Calculated properties

HSE06 predicts that the F–Sn complex (F_O–Sn_Si) in quartz (silica) in P3221 (total magnetic moment 1 μB for q = 0 and 0 μB for q = -1, metastable configuration at q = 0) (remark: it has rearranged away from the named sites; one vibration describes it poorly; such values missed their lab check) has a Huang–Rhys factor on the q = 0 potential energy surface, starting from the q = -1 structure of 61, an effective phonon energy ħΩ in charge state 0, along the 0/-1 configuration coordinate of 19 meV, a Huang–Rhys factor on the q = -1 potential energy surface, starting from the q = 0 structure of 66, an effective phonon energy ħΩ in charge state -1, along the 0/-1 configuration coordinate of 20 meV, a photoluminescence linewidth at 0 K for recombination of a conduction-band electron with the defect in charge state 0 of 0.56 eV and an emission FWHM at 0 K for hole capture in charge state -1 of 0.54 eV.

HISS gives a vacancy of Hf in HfZrO4 in Pc (net spin 0 μB at charge -2 and 1 μB at charge -3, in a metastable form at charge -3) (remark: a lower electronic state was found; one charge is never the lowest (negative U); one vibration describes it poorly; such values missed their lab check) a Huang–Rhys factor on the q = -2 potential energy surface, starting from the q = -3 structure of 38, an effective phonon energy ħΩ in charge state -2, along the -2/-3 configuration coordinate of 96 meV and an effective phonon energy ħΩ in charge state -3, along the -2/-3 configuration coordinate of 52 meV.